PBEsol predicts that orthorhombic PbZrO3 (Pnma) has a ΔHf of -2.56 eV/atom.
PBE gives rhombohedral Zr4NbN5 (R-3m) (remark: doubtful: it includes the strain energy of another functional's geometry) a ΔHf of -1.57 eV/atom.
r2SCAN gives orthorhombic BiPS4 (Cmcm) a ΔHf of -0.31 eV/atom.
PBE gives GaInAsSb (R3m) a ΔHf of -0.13 eV/atom.
PET-MAD-S 1.6 (machine-learned potential) gives cubic Laves phase LaMg2 a ΔHf of -0.17 eV/atom.
LAK predicts that monoclinic OsIrSe4 (P2/m) (remark: doubtful: it includes the strain energy of another functional's geometry) has a ΔHf of -0.09 eV/atom.
r2SCAN gives monoclinic In2Al4NP5 (Cm) a ΔHf of -0.54 eV/atom.
PBE predicts that monoclinic BaPbTi2O6 (Cm) has a ΔHf of -2.71 eV/atom.
PBE gives tetragonal Nb2O5 (I4/mmm) a ΔHf of -2.61 eV/atom. As measured, Nb2O5 (phase not stated) has a formation enthalpy of -1905.8 kJ/mol.
PBE gives monoclinic Sr4SbNbS8 (C2/m) a ΔHf of -1.37 eV/atom.
rev-vdW-DF2 predicts that SnZrReSe6 (P3m1) has a ΔHf of -0.52 eV/atom.
PBEsol gives tetragonal Zr2CN (P4/mmm) a ΔHf of -1.50 eV/atom.
SevenNet-l3i5 (machine-learned potential) gives hexagonal MgY6Ag (P-6m2) a ΔHf of 0.00 eV/atom.
PET-OMat-S (machine-learned potential) predicts that chalcopyrite CuGaS2 (I-42d) (started as Cc) has a ΔHf of -0.58 eV/atom.
SevenNet-0 (machine-learned potential) predicts that orthorhombic MnCu3 (Cmmm) (remark: not the ground state) has a ΔHf of 0.15 eV/atom.
PBEsol gives MgCd3S2Se2 (P3m1) (remark: doubtful: it includes the strain energy of another functional's geometry) a ΔHf of -0.74 eV/atom.
PBE gives rhombohedral MnIrPt4Al2 (R-3m) (remark: doubtful: it includes the strain energy of another functional's geometry) a ΔHf of -0.53 eV/atom.
PBE gives cubic Cu3AsS4 (P-43m) a ΔHf of 0.03 eV/atom. Experimentally, Cu3AsS4 (phase not stated) has a formation enthalpy of -172.2 kJ/mol (298 K, EMF).
PBE predicts that TaNbO5 (P2/m) has a ΔHf of -2.73 eV/atom.
MACE-MPA-0 (machine-learned potential) predicts that In3As2Sb (Cm) (Cm order with 44% unlike pairs) has a ΔHf of -0.19 eV/atom.
PET-OMAD-S (machine-learned potential) predicts that Rb2Au2Ti2PN3 (Fmm2) has a ΔHf of -0.45 eV/atom.
MACE-MPA-0 (machine-learned potential) gives RbTe2O6 (Fd-3m) a ΔHf of -1.36 eV/atom.
PBE predicts that Ti4O7Te (Pmm2) (remark: doubtful: it includes the strain energy of another functional's geometry) has a ΔHf of -2.68 eV/atom.
PBEsol gives Hf3ZrNb2N6 (P-3m1) a ΔHf of -1.68 eV/atom.